SrRu₂GeAs (space group Fmm2, #42), I4mm order / rSCAN / density of states within about 0.4 eV of the Fermi level: 0.460 states/eV per atom
Ti₄Co₃IrP₄ (space group P4̄3m, #215) / PET-OMat-S (machine-learned potential) / bulk modulus: 181 GPa
FeTi₂Si₂ (space group C2/m, #12), -1% biaxial strain in the (001) plane / PET-OMat-S (machine-learned potential) / energy relative to the unstrained cell: 2.797 meV/atom / mean in-plane stress, positive in tension: -3.183 GPa
SnV₂S₅Te (space group P3m1, #156), +1.5% biaxial strain in the (0001) plane / DFT (LDA) / calculated band gap: 0.0 eV
In₂Ga₅P₇ (space group R3m, #160) / MACE-MPA-0 (machine-learned potential) / volume: 23 Å³ per atom
BaLa₂MnS₅ (space group I4/mcm, #140), spins ferromagnetic / DFT-HSE06 / net moment: 0.6 μB per atom
CrCu₂Pd (space group Fm3̄m, #225) / PET-OMat-S (machine-learned potential) (remark: not the ground state; without LO-TO splitting) / top optical phonon: 218 cm⁻¹
Mg₂NiAl (space group P6₃/mmc, #194), +1.5% uniaxial strain along [1-100] / DFT-HSE06 / calculated band gap: 0.0 eV
stannite Cu₂CdSnSe₄, -1% uniaxial strain along [100] / DFT-r2SCAN / lattice constant c: 11.52 Å / density: 5.702 g/cm³ / mean distance to the nearest neighbour: 2.471 Å / shortest distance from Cu to its first shell of neighbours: 2.420 Å / longest distance from Cu to its first shell of neighbours: 2.421 Å / mean transverse strain: 0.410 % [measured: unstrained Cu2CdSnSe4 (stannite, I-42m): a = 5.814, c = 11.47 Å (300 K); unstrained Cu2CdSnSe4 (tetragonal, I-42m): density 5.76 g/cm³ (experimental)]
MnNi₃Se₂S₂ (space group Cmm2, #35) / DFT (LDA) / density of states within about 0.2 eV of the Fermi level: 0.540 states/eV per atom
Ti₂WMn₃ (space group P4/mmm, #123) / DFT (LDA) / net moment: 0.0 μB per atom
Fe₅Si (space group P6̄2m, #189), +1% biaxial strain in the (0001) plane, other dimensions held / DFT-PBEsol / mean in-plane stress, positive in tension: 6.548 GPa
Ga₄NPAs₂ (space group P4̄m2, #115) / SCAN / calculated band gap: 0.3 eV
SmAsSe (space group P4/nmm), -3.6% biaxial strain in the (001) plane / DFT-PBEsol / net moment: 1.7 μB per atom
GaVO4 (space group Cmcm), +1.5% uniaxial strain along [100] / DFT-PBEsol / calculated band gap: 3.0 eV
Zn₂InSn₂ (space group I4/mmm, #139) / r2SCAN+SOC / energy of formation: 0.2 eV per atom